Computed values

| Compound | Symmetry | System | Method | Remark | E_form [eV] |
|---|---|---|---|---|---|
| Hf₉TiIn₂ | P4/mmm, No. 123 | neutral indium interstitial, 24-atom cell, from the pure elements | SevenNet-l3i5 (machine-learned potential) | - | 2.55 |
| Ti₅In₂Sb | I4/mmm, No. 139 | neutral antimony-site vacancy, 32-atom cell, from the pure elements | TM | doubtful: it includes the strain energy of another functional's geometry | 5.49 |